crystal & symmetry & theory & result \\
\hline
ordered Ga$_{0.25}$Al$_{0.75}$ & Pm$\bar{3}$m & r²SCAN & elongation of the crystal's equilibrium form 1; flatness of the equilibrium crystal habit 1; surface area fraction of the dominant form on the equilibrium crystal shape 59 %; average surface energy of the equilibrium crystal shape 0.803 J m⁻²; formation energy of a 5 nm nanoparticle 0.160 eV/atom; Wulff shape sphericity Ψ 0.95 \\
nickel molybdenum oxide (Ni$_7$MoO$_{16}$) & P$\bar{1}$ & r2SCAN+U+rVV10 & net magnetic moment μ 0.00 μB/atom \\
FeAl$_4$ intermetallic & Im$\bar{3}$m & r²SCAN & shear modulus 57 GPa; Young modulus 141 GPa \\
strontium ruthenium silicide (SrRuSi) & P4/nmm & r²SCAN & V/N 25.5 A^3/atom \\